First-principles data

| formula | space group | system | functional | remark | result |
|---|---|---|---|---|---|
| wurtzite BP | P63mc | (11-20) surface, 11.2 Å film | PET-OMat-S (machine-learned potential) | - | surface energy σ 1.70 J m-2 |
| (001)-oriented HfP surface | No. 225 | 15.7 Å film | WC | doubtful: it includes the strain energy of another functional's geometry | surface energy σ 0.93 J m-2 |
| marcasite-type RuP2 | - | neutral Ru vacancy defect (Vac(Ru)), 24-atom cell | LDA | - | theoretical energy of the lowest unoccupied state relative to the highest occupied state 0.000 eV |
| ScInAl6N8 | No. 8 | - | HSE03 | doubtful: it includes the strain energy of another functional's geometry | mixing energy relative to InAl3N4 and ScAl3N4 in the P3m1 structure -6.952 meV per atom |
| Sc2BiSbSe4Te2 | Cm | - | LAK | - | direction-averaged hole mass mh (harmonic mean) 0.207 m₀ |
| ordered Mo0.5W0.5S2 | No. 12 | - | PBE+D3(BJ) | - | heat of formation -0.99 eV atom⁻¹ |
| Sc2AlN3 | Immm | Ti substituting for Sc, 1 in 10 | GGA-PBEsol | - | cell parameter a 3.044 angstrom; unit-cell edge length b 4.391 angstrom; length of lattice vector c 9.120 angstrom; average distance from the impurity site to the 6 nearest atoms 2.125 angstrom; atomic volume change ΔΩ/Ω0 -1.578 % |
| InGa2N3 | Cmc21 | (100) surface, 5.0 Å film | PW91 | doubtful: it includes the strain energy of another functional's geometry | surface energy σ 1.64 J m-2 |